DFT results

formula; space group; system; theory; defect formation enthalpy ΔHf [eV]
HgZnSe2; Pmn21; neutral Se vacancy (next to 1 Hg and 3 Zn), 32-atom cell, from the pure elements; PET-OMat-S (machine-learned potential); 1.64
YSc3In2N6; P3m1, trigonal; neutral F interstitial, 48-atom supercell, referenced to the pure elements; r²SCAN; 0.04
Ta4WTe10; Cm, monoclinic; neutral Te monovacancy (site 10 of 10), 45-atom supercell, referenced to the pure elements; r2SCAN+rVV10; 2.51
Ga2BN3; Imm2, orthorhombic; neutral Ga-on-B antisite defect, 30-atom supercell, referenced to the pure elements; PET-OMat-S (machine-learned potential); 0.98
InGaNAs; Pmm2, orthorhombic; neutral N monovacancy, 32-atom supercell, referenced to the pure elements; GGA-PBEsol; -0.46
In6ReO12; R-3, rhombohedral; neutral H interstitial, 38-atom supercell, referenced to the pure elements; r²SCAN; -0.03
Pb4SnS4Se; C2/m; neutral Pb vacancy (next to 6 S), 30-atom cell, from the pure elements; GGA-PBEsol; 1.77
InAl4P2As3; I-4m2, tetragonal; neutral Al-on-As antisite defect (next to 2 Al and 2 In), 30-atom supercell, referenced to the pure elements; GGA-PBEsol; 2.96